First-principles data

r2SCAN predicts that La₃Ga₄ in Immm has a density of states within about 0.4 eV of the Fermi level of 0.719 states/eV per atom, a shear modulus (Hill average) of 34.63 GPa, a Young's modulus (Hill average) of 86.21 GPa, a Poisson's ratio (Hill average) of 0.245, a longitudinal speed of sound in a polycrystal of 4.045 km/s and a transverse speed of sound in a polycrystal of 2.351 km/s.
PET-OMat-S (machine-learned potential) gives NiOsAl₄B₄ in P4/m a bulk modulus of 203 GPa.
PBEsol predicts that Si₇C₃ in I4̄m2 has a density of states within about 0.4 eV of the Fermi level of 0.215 states/eV per atom.
HSE06 gives FeSbSe in P2₁/c a mean distance from Se to its 3 nearest neighbours of 2.332 Å.
r2SCAN predicts that the (11-20) surface of BeCd2ZnS4 in R3m (5.8 Å film) has a surface energy of 0.39 J/m2.
PBEsol predicts that the (110) NbRhAl₂ surface in P4/mmm (8.3 Å film) has a surface energy of 2.10 J/m2.
PET-MAD-S 1.6 (machine-learned potential) gives Cs2PbF6 in P-3m1 (remark: without LO-TO splitting) a highest zone-center phonon of 502 cm-1.
r2SCAN predicts that Na₅HCl₄ in C2/m has a density of 2.076 g/cm³, a mean distance to the nearest neighbour of 2.689 Å, a lattice constant a of 12.86 Å, a lattice constant b of 3.869 Å, a lattice constant c of 9.513 Å and a β of the conventional cell of 119.4 °.
SCAN predicts that a neutral tin vacancy (site 1 of 4) in ordered Sn₀.₅Ge₀.₀₆₂₅Si₀.₄₃₇₅ in P4̄ (32-atom cell, from the pure elements) (remark: doubtful: it includes the strain energy of another functional's geometry) has a formation energy of 3.32 eV.
In experiments on BaSi2 (phase not stated), the band gap is 1.3 eV (approximate value). HISS predicts that BaSi2 in P4332 has a calculated widest gap near the Fermi level of 0.497 eV and a calculated gap between filled and empty levels of 0.497 eV.
r2SCAN predicts that bismuth substituting for selenium (next to 3 Mg and 1 Zn) in ordered Mg₀.₂₅Cd₀.₅Zn₀.₂₅Se in P3m1 (1 in 16) (remark: doubtful: the moment doesn't fit the electron count, so bands are partly filled on this k-mesh) has a net spin moment of the cell of 0.778 μB and a largest spin moment on one atom of 0.216 μB.
HSE06 predicts that a neutral gadolinium vacancy in GdCu₄In in F4̄3m (24-atom cell) (remark: doubtful) has a largest spin moment on one atom of 6.907 μB.
r2SCAN+rVV10 predicts that manganese substituting for germanium in trigonal GeSb₄Te₇ (1 in 4) has a lattice constant a of 4.271 Å, a lattice constant c of 24.12 Å, a mean distance from the doped site to its 6 nearest neighbours of 2.917 Å and a change in volume per atom of -0.242 %.
r2SCAN+SOC gives MgPd7As2Te2 in I4/mmm a density of states within about 0.4 eV of the Fermi level of 0.395 states/eV per atom.
PET-MAD-S 1.6 (machine-learned potential) gives Ca6Zn5Sn in Immm a shear modulus (Hill average) of 24.53 GPa, a Young's modulus (Hill average) of 60.31 GPa, a Poisson's ratio (Hill average) of 0.229, a longitudinal speed of sound in a polycrystal of 4.300 km/s, a transverse speed of sound in a polycrystal of 2.548 km/s and an elastic Debye temperature of 286.9 K.
r2SCAN predicts that the (112̄0) InGa₂B₂P₅ surface in R3m (3.6 Å film) has a calculated smallest direct gap of 1.848 eV.
r2SCAN gives the (100) MoCr₄ surface in I4/m (9.7 Å film) a mean distance to the nearest neighbour of 2.402 Å, a distance between the film's outermost nuclei of 8.565 Å and a shortest distance between two atoms of 2.288 Å.
r2SCAN predicts that the (001) surface of La3Co in Pnma (6.5 Å film) has a surface energy of 0.81 J/m2.
HSE06 gives the (11-20) surface of SrRu2O6 in P-31m (5.2 Å film) an electron affinity of 4.97 eV.
PET-OMat-S (machine-learned potential) gives AuCuNi3Sn2 in Cm a volume of 16.2 Å³/atom.
r2SCAN+D3(BJ)-ATM+SOC gives Rb5H3Cl2 in C2/m a calculated band gap of 3.51 eV.
WC gives the (010) Ag₂CdSiS₃Se surface in Cm (7.8 Å film) (remark: doubtful: it includes the strain energy of another functional's geometry) a surface energy of 0.45 J/m2.
HSE06 predicts that a neutral platinum vacancy (next to 12 Pt) in CoPt₄ in I4/mmm (25-atom cell, Co-rich) (remark: doubtful: it includes the strain energy of another functional's geometry) has a formation energy of 0.44 eV.
vdW-DF-cx gives Mn substituting for Fe in NaLa2FeO6 in R-3 (1 in 4) a net spin moment of the cell of 11 μB and a largest spin moment on one atom of 2.293 μB.
PBEsol gives silver substituting for palladium in ZrPd₂Au in I4/mmm (1 in 16) a density of states within about 0.4 eV of the Fermi level of 0.352 states/eV per atom.
r2SCAN predicts that the (001) surface of LaRuSn in C2/m (19.9 Å film) has a surface energy of 0.81 J/m2.
r2SCAN+D3(BJ) gives a nanosheet of BiTeCl in P6₃mc (2 layers) a hole mass (harmonic mean over directions) of 1.499 m_e.
PET-OMat-S (machine-learned potential) predicts that a neutral As vacancy (site 2 of 4) in InGaPAs in R3m (48-atom cell, from the pure elements) has a formation energy of 1.60 eV.
PBEsol gives Cr₂GaC in R3̄m an elastic constant C12 of 93.31 GPa, an elastic constant C13 of 129.2 GPa, an elastic constant C33 of 351.9 GPa, an elastic constant C44 of 46.23 GPa, a Poisson's ratio (Hill average) of 0.321 and a longitudinal speed of sound in a polycrystal of 6.393 km/s.
r2SCAN predicts that Bi substituting for S (next to 4 Cd) in CdHgS2 in P3m1 (1 in 16) has a substitution energy of 3.11 eV.
HSE06 gives the (112̄0) ScPbIO₆ surface in P312 (8.1 Å film) an electron affinity of 4.72 eV.
PBEsol predicts that oxygen substituting for nitrogen (next to 3 V and 3 Zr) in Zr₂Ti₂VN₅ in R3m (1 in 20) has a density of states within about 0.4 eV of the Fermi level of 0.430 states/eV per atom.